tetragonal (P42/nmc) ZrO2 with Y on 6.25% of the cation sites and Nb on 6.25% of the cation sites, clamped to the polar phase's (001) plane at -2% biaxial strain, in its own lowest orientation, one quasi-random Zr28Y2Nb2O64 cell by r2SCAN+rVV10 → effective coordination number of yttrium 7.8, mean bond distance of Y to its bonded neighbours 2.304 Å, effective coordination number of zirconium 6.7, mean bond distance of Zr to its bonded neighbours 2.148 Å, effective coordination number of niobium 4.3, mean bond distance of Nb to its bonded neighbours 1.919 Å
12.5 cat.% Y-doped monoclinic (P21/c) ZrO2 with charge-compensating vacancies on 3.12% of the oxygen sites and the dopants filling consecutive cation planes perpendicular to the c axis of the polar phase, σ = 0, Zr28Y4O62 supercell by r2SCAN+rVV10 → effective coordination number of yttrium 6.4, mean bond distance of Y to its bonded neighbours 2.251 Å, effective coordination number of zirconium 6.5, mean bond distance of Zr to its bonded neighbours 2.138 Å, effective coordination number of oxygen 3.4, mean bond distance of O to its bonded neighbours 2.148 Å
rutile TiO2 supercell (8 formula units) containing 1 oxygen vacancy and 2 Y substituting for Ti, (101) film strained to lattice-match RuO2, minimum-energy configuration among those sampled, P1 space group by r2SCAN+rVV10 (remark: not checked against measurements; the rutile cell is partly reconstructed) → Y effective coordination number 6.7, maximum Y displacement from the ideal position 0.53 Å, maximum O displacement from the ideal position 0.81 Å
antipolar orthorhombic (Pbca) Hf0.5Zr0.5O2 with Al on 3.12% of the cation sites, Y on 3.12% of the cation sites and compensating vacancies on 1.56% of the O sites, stress-free, one quasi-random Hf15Zr15AlYO63 cell by r2SCAN+rVV10 → effective coordination number of yttrium 6.9, mean bond distance of Y to its bonded neighbours 2.273 Å, effective coordination number of oxygen 3.4, mean bond distance of O to its bonded neighbours 2.129 Å
Hf0.5Zr0.5O2 in the monoclinic P21/c phase with cation-site fractions of 6.25% Y and 6.25% Sc and a compensating O-site vacancy fraction of 3.12%, no applied stress, one SQS realization with cell contents Hf14Zr14Y2Sc2O62 by r2SCAN+rVV10 → effective coordination number of yttrium 6.8, mean bond distance of Y to its bonded neighbours 2.259 Å, effective coordination number of hafnium 6.5, mean bond distance of Hf to its bonded neighbours 2.116 Å, effective coordination number of zirconium 6.5, mean bond distance of Zr to its bonded neighbours 2.135 Å
Pca21-phase HfO2 doped with 3.12% Y and 3.12% Gd (cation-site basis) and containing 1.56% compensating O vacancies (O-site basis), no applied stress, one SQS realization with cell contents Hf30YGdO63 by r2SCAN+rVV10 → effective coordination number of yttrium 6.7, mean bond distance of Y to its bonded neighbours 2.263 Å, effective coordination number of hafnium 6.7, mean bond distance of Hf to its bonded neighbours 2.129 Å, effective coordination number of gadolinium 6.1, mean bond distance of Gd to its bonded neighbours 2.289 Å
(Y, Ta) co-doped monoclinic HfO2 (P21/c) with 6.25% Y and 6.25% Ta on the cation sites, in-plane lattice fixed to the polar phase's (001) plane at -2% biaxial strain, most stable orientation of this phase, one Hf28Y2Ta2O64 special quasirandom structure by r2SCAN+rVV10 → effective coordination number of yttrium 6.7, mean bond distance of Y to its bonded neighbours 2.222 Å, effective coordination number of hafnium 6.6, mean bond distance of Hf to its bonded neighbours 2.108 Å, effective coordination number of tantalum 6.5, mean bond distance of Ta to its bonded neighbours 2.027 Å
tetragonal P42/nmc HfO2 co-doped with Y on 12.5% of cation sites and F on 6.25% of anion sites, no applied stress, one SQS realization with cell contents Hf28Y4O60F4 by r2SCAN+rVV10 (remark: the tetragonal cell is distorted, and is tetragonal only on average) → effective coordination number of yttrium 7.5, mean bond distance of Y to its bonded neighbours 2.310 Å, effective coordination number of hafnium 6.6, mean bond distance of Hf to its bonded neighbours 2.131 Å, effective coordination number of oxygen 3.4, mean bond distance of O to its bonded neighbours 2.146 Å
ZrO2:Y (12.5 cat%) in the monoclinic P21/c phase with compensating V_O on 3.12% of sites, no applied stress, one SQS realization with cell contents Zr28Y4O62 by r2SCAN+rVV10 → effective coordination number of yttrium 6.6, mean bond distance of Y to its bonded neighbours 2.278 Å, effective coordination number of zirconium 6.5, mean bond distance of Zr to its bonded neighbours 2.136 Å, effective coordination number of oxygen 3.4, mean bond distance of O to its bonded neighbours 2.148 Å
polar Pca2₁ phase of HfO2 with 6.25 cat.% Y and 6.25 cat.% Nb, film orientation (001), 0% biaxial strain, Hf28Y2Nb2O64 simulation cell, one quasi-random structure by r2SCAN+rVV10 → effective coordination number of yttrium 6.8, mean bond distance of Y to its bonded neighbours 2.257 Å, effective coordination number of hafnium 6.7, mean bond distance of Hf to its bonded neighbours 2.131 Å, effective coordination number of niobium 6.5, mean bond distance of Nb to its bonded neighbours 2.045 Å
Pca21-phase Hf0.5Zr0.5O2 doped with 12.5% Y and 6.25% Ti (cation-site basis) and containing 3.12% compensating O vacancies (O-site basis), no applied stress, one SQS realization with cell contents Hf13Zr13Y4Ti2O62 by r2SCAN+rVV10 → effective coordination number of yttrium 6.8, mean bond distance of Y to its bonded neighbours 2.284 Å, effective coordination number of hafnium 6.6, mean bond distance of Hf to its bonded neighbours 2.129 Å, effective coordination number of zirconium 6.6, mean bond distance of Zr to its bonded neighbours 2.142 Å
antipolar orthorhombic (Pbca) ZrO2 co-doped with 3.12 cat.% Y and 3.12 cat.% Ta, no applied stress, one SQS realization with cell contents Zr30YTaO64 by r2SCAN+rVV10 → effective coordination number of yttrium 6.9, mean bond distance of Y to its bonded neighbours 2.266 Å, effective coordination number of zirconium 6.8, mean bond distance of Zr to its bonded neighbours 2.149 Å, effective coordination number of tantalum 6.7, mean bond distance of Ta to its bonded neighbours 2.051 Å